{"compound": "densified amorphous SiO2", "system": "reaction Si-O + HCl → Si-Cl + H-O of one molecule with one Si-O bond, at one 1.62 Å bond picked as typical, with the attacked Si bonded to 4 O, and the leaving O to 2 Si at an angle of 139° to the bond", "method": "transition-state theory on r2SCAN+rVV10", "remark": "not checked against measurements; the glass is a bond-switching model; the attacked bond doesn't fully break; no tunnelling or back reaction", "log₁₀(k0/s⁻¹) at 900 °C, with the zero-point term absorbed into the prefactor k0": 13.1}
{"compound": "Al3O3N in non-crystalline form", "system": "reaction Al-O + NH3 → Al-NH2 + H-O of one molecule with one Al-O bond, at one 1.78 Å bond picked for a low transition state and for a low product, with the attacked Al bonded to 4 O and 1 N, and the leaving O to 3 Al at angles of 131° and 134° to the bond", "method": "transition-state theory on r2SCAN+rVV10", "remark": "not checked against measurements; a learned potential made the glass; other bonds change too; includes the molecule's move from another atom, where it may react more easily; the attacked bond doesn't fully break; no tunnelling or back reaction", "log₁₀(k0/s⁻¹) at 25 °C, with the zero-point term absorbed into the prefactor k0": 15.1, "log₁₀(k0/s⁻¹) at 400 °C, with the zero-point term absorbed into the prefactor k0": 14.1, "log₁₀(k0/s⁻¹) at 900 °C, with the zero-point term absorbed into the prefactor k0": 13.8}